When a Zn atom (neighbours O at 1.96, 1.98, 1.98, 2.02 and 2.36 Å; nearest metal Ga at 3.07 Å; 2.06 Å from the defect) at an O vacancy holding one H (charge 0; as H on metal; the missing O was bonded to 2 Ga and 1 Zn; nearest metals Ga at 1.6 Å, Ga at 1.8 Å, Zn at 2.1 Å, Ga at 3.2 Å and Ga at 3.3 Å) in amorphous GaZnO_x (Ga/Zn = 2/1) is calculated with r²SCAN (remark: not checked against measurements; a learned potential made the glass; the isotropic part lacks core polarization; this form is never the stable one in HSE06), the isotropic ⁶⁷Zn hyperfine coupling is -5.1 MHz, the principal ⁶⁷Zn hyperfine value (smallest in size) is -4.7 MHz, the principal ⁶⁷Zn hyperfine value (middle in size) is -5.2 MHz and the principal ⁶⁷Zn hyperfine value (largest in size) is -5.4 MHz. When a Zn atom (neighbours O at 1.93, 1.96, 2.02 and 2.07 Å; nearest metal In at 2.86 Å; 4.72 Å from the defect) at an O vacancy holding one H (charge 0; as H on metal; the missing O was bonded to 2 In and 2 Zn; nearest metals In at 1.8 Å, In at 2.0 Å, In at 2.5 Å, Zn at 2.5 Å and Zn at 2.8 Å) in amorphous InGaZnO_x (In/Ga/Zn molar ratio 5/1/6) is calculated with r²SCAN (remark: not checked against measurements; a learned potential made the glass; it may ionize in a larger cell; the isotropic part lacks core polarization; this form is never the stable one in HSE06), the isotropic ⁶⁷Zn hyperfine coupling is 15.1 MHz, the principal ⁶⁷Zn hyperfine value (smallest in size) is 14.3 MHz, the principal ⁶⁷Zn hyperfine value (middle in size) is 14.6 MHz and the principal ⁶⁷Zn hyperfine value (largest in size) is 16.4 MHz. We ran r²SCAN on a Zn atom (neighbours O at 1.98, 1.99, 2.04 and 2.07 Å; nearest metal Ga at 2.87 Å; 4.38 Å from the defect) at an O vacancy holding one H (charge 0; as H on metal; the missing O was bonded to 2 Ga and 2 Zn; nearest metals Ga at 1.8 Å, Ga at 1.8 Å, Zn at 2.3 Å, Zn at 2.3 Å and Zn at 3.5 Å) in amorphous Ga-Zn oxide (Ga:Zn = 1:1) (remark: not checked against measurements; a learned potential made the glass; the isotropic part lacks core polarization; this form is never the stable one in HSE06) and found that its isotropic ⁶⁷Zn hyperfine coupling is 18.9 MHz, its principal ⁶⁷Zn hyperfine value (smallest in size) is 18.4 MHz, its principal ⁶⁷Zn hyperfine value (middle in size) is 18.9 MHz and its principal ⁶⁷Zn hyperfine value (largest in size) is 19.2 MHz. When a Zn atom (neighbours O at 1.95, 1.98 and 2.02 Å; nearest metal Ga at 2.79 Å; 3.61 Å from the defect) at an O vacancy (charge +1; the missing O was bonded to 2 Ga and 1 Zn; nearest metals Ga at 2.3 Å, Zn at 2.7 Å, Ga at 3.2 Å, Ga at 3.3 Å and Zn at 3.5 Å) in InGaZnO4 (amorphous) is calculated with r²SCAN (remark: not checked against measurements; a learned potential made the glass; the isotropic part lacks core polarization; this form is never the stable one in HSE06), the isotropic ⁶⁷Zn hyperfine coupling is 201 MHz, the principal ⁶⁷Zn hyperfine value (smallest in size) is 190 MHz, the principal ⁶⁷Zn hyperfine value (middle in size) is 195 MHz and the principal ⁶⁷Zn hyperfine value (largest in size) is 219 MHz.